{"compound": "ScTi2Al4", "space_group": "I4/mmm", "system": "W substituting for Ti, 1 in 8", "method": "r²SCAN+SOC", "remark": "doubtful: it includes the strain energy of another functional's geometry", "substitution energy E_sub [eV]": 0.33}
{"compound": "Co-Cu compound Co3Cu4", "space_group": "Imm2", "system": "(110) slab, 10.1 Å thin film", "method": "r²SCAN+rVV10", "net spin moment [μ_B/atom]": 0.80}
{"compound": "rubidium silver sulfide Rb2Ag4S3", "space_group": "C2/m", "system": "As-on-S substitution (site 2 of 3), 1-in-12 replacement", "method": "HSE", "theoretical largest energy gap near the Fermi level [eV]": 0.697, "theoretical HOMO-LUMO energy gap ΔE_HL [eV]": 0.000}
{"compound": "ReSeTe", "system": "neutral Se vacancy (site 1 of 2) in a sheet, 36-atom cell", "method": "HSE", "ionization potential (IP) [eV]": 4.98}
{"compound": "uranium platinum germanide UPtGe", "space_group": "Imm2", "system": "(100) slab, 4.3 Å thin film", "method": "r²SCAN", "remark": "doubtful: it includes the strain energy of another functional's geometry", "specific surface energy [J m⁻²]": 1.42}
{"compound": "rubidium calcium zinc selenide Rb2CaZn2Se4", "space_group": "C2/m", "method": "SevenNet-l3i5 (machine-learned potential)", "lowest optical phonon frequency at Γ (imaginary shown as negative) [1/cm]": 47.67}
{"compound": "iron silicide FeSi2", "space_group": "P4/mmm", "system": "(001) slab, 10.2 Å thin film", "method": "HSE", "near-Fermi-level density of states (DOS, window half-width ≈ 0.2 eV) [states/eV per atom]": 0.384}
{"compound": "(100) MoGeSi surface", "space_group": "P4/nmm", "system": "13.6 Å thin film", "method": "r²SCAN", "specific surface energy [J m⁻²]": 2.10}
{"compound": "Mg-Rh-In compound Mg2RhIn3", "space_group": "Pmma", "system": "neutral O interstitial defect, 24 atoms/cell", "method": "HSE", "near-Fermi-level density of states (DOS, window half-width ≈ 0.4 eV) [states/eV per atom]": 0.303}
{"compound": "Mg-Pt-Au compound Mg3PtAu2", "space_group": "P4/mmm", "system": "(101) slab, 12.1 Å thin film", "method": "r²SCAN", "work function φ [eV]": 3.78}
{"compound": "Rh5Ni", "space_group": "P4/mmm", "system": "(110) surface, 5.7 Å film", "method": "vdW-DF2", "remark": "doubtful", "near-Fermi-level density of states (DOS, window half-width ≈ 0.2 eV) [states/eV per atom]": 1.739}
{"compound": "Pd6SnBi2", "space_group": "Cm", "system": "Ge substituting for Sn, 1 in 4", "method": "GGA-PBEsol", "near-Fermi-level density of states (DOS, window half-width ≈ 0.4 eV) [states/eV per atom]": 0.399}
{"compound": "Fe4Co2SnSi", "space_group": "P-4m2", "system": "Ge substituting for Sn, 12.5% Ge", "method": "r²SCAN", "unit-cell edge length a [Å]": 4.052, "c lattice constant [Å]": 5.846, "average distance from the dopant site to its 14 nearest neighbors [Å]": 2.653, "change in cell volume per atom [%]": -0.758}
{"compound": "strontium tin fluoride SrSnF6", "space_group": "Fm-3m", "system": "(001) slab, 13.1 Å thin film", "method": "HSE", "specific surface energy [J m⁻²]": 0.29}
{"compound": "titanium niobium germanide Ti3NbGe8", "space_group": "C222", "system": "Hf-on-Nb substitution, 1-in-4 replacement", "method": "optB88-vdW", "remark": "doubtful: it includes the strain energy of another functional's geometry", "substitution energy E_sub [eV]": -0.52}
{"compound": "indium gallium aluminum antimonide InGa5AlSb7", "space_group": "Cm", "system": "neutral native Al interstitial, 28 atoms/cell", "method": "r²SCAN", "maximum atomic displacement in the host lattice [Å]": 2.664}
{"compound": "AuSnAs", "space_group": "P3m1", "system": "(11-20) surface, 9.8 Å film", "method": "optB88-vdW", "work function φ [eV]": 4.83}
{"compound": "Ba2La4Sb3O2", "space_group": "I4/mmm", "system": "neutral native O interstitial, 33-atom supercell, referenced to the pure elements", "method": "r²SCAN+D3(BJ)", "ΔE_f [eV]": -4.11}
{"compound": "Fe-Rh-Pt compound Fe5RhPt2", "space_group": "I4/mmm", "system": "Ni-on-Rh substitution, 1-in-4 replacement", "method": "r²SCAN", "near-Fermi-level density of states (DOS, window half-width ≈ 0.4 eV) [states/eV per atom]": 0.704, "spin polarization near the Fermi level [%]": -61.40, "total spin magnetic moment of the cell [μ_B]": 67.34, "largest atomic spin magnetic moment [μ_B]": 3.225}
{"compound": "Rb2Li2Zn2TeS3", "space_group": "C2", "method": "GGA-PBEsol", "remark": "doubtful: it relaxed to a cell whose proportions differ from the given one's by over 8%", "theoretical E_gap [eV]": 2.01}
{"compound": "palladium arsenide Pd3As2", "space_group": "Ibam", "method": "GGA-PBEsol", "enthalpy of formation [eV per atom]": -0.38}
{"compound": "Y-Ru-Sn compound YRu4Sn6", "space_group": "I-42m", "system": "(001) slab, 14.7 Å thin film", "method": "r²SCAN", "near-Fermi-level density of states (DOS, window half-width ≈ 0.2 eV) [states/eV per atom]": 0.438}
{"compound": "Sn5Ge5Si6", "space_group": "P3m1", "system": "In substituting for Ge (site 5 of 5), 1 in 15", "method": "r²SCAN+D3(BJ)", "substitution energy E_sub [eV]": 0.14}
{"compound": "Ca3PdZn8", "space_group": "C2/m", "method": "r²SCAN+SOC", "near-Fermi-level density of states (DOS, window half-width ≈ 0.4 eV) [states/eV per atom]": 0.396}